r2SCANh run on AlAs5Ga3In2P [#146] finished: onset of the high-absorption region (α ≥ 10/μm) = 2.623 eV, reflectivity at 589 nm = 31.14 %, n(589 nm) = 3.518, extinction coefficient κ (λ = 589 nm) = 0.154, n(193 nm) = 1.733, extinction coefficient κ (λ = 193 nm) = 2.951
HSE06 run on BiScZr, (001) slab, roughly 8 angstroms thick, using the ordered phase's crystallographic axes, outermost scandium atoms replaced by lutetium finished: theoretical energy band gap = 0.0 eV
PBEsol run on Pd6Ag2B [Fm-3m], (111) surface, 13.9 Å film finished: density of states N(E) averaged over approximately E_F ± 0.2 eV = 0.541 states/eV per atom
HSE06 run on Pt2RhSc [#123], V_{Pt}[0], vs. pure elements, 32 atoms/cell (remark: doubtful: it includes the strain energy of another functional's geometry) finished: ΔE_f = 2.8 eV
PBEsol run on Ge13Sn3 [#8], V_{Ge}[0] (site 7 of 13), 48-atom host supercell, Sn-rich regime (remark: doubtful: a label or description may not fit the structure that was computed) finished: ΔE_f = 1.8 eV
PBEsol run on potassium azide (10-10) surface [#166], 10.7 Å thick film finished: E_vac − E_VBM = 3.8 eV
HSE06 run on Hf2InTe4 [#10], Ti_{Hf} (site 1 of 2), 1 out of 8 finished: density of states N(E) averaged over approximately E_F ± 0.4 eV = 0.367 states/eV per atom
r2SCAN+D3(BJ) run on Ge2S3Se [#8] finished: unit-cell parameter a = 10.77 Å, b-axis lattice constant = 5.921 Å, unit-cell edge length c = 6.032 Å, lattice angle β of the conventional cell = 123.2 deg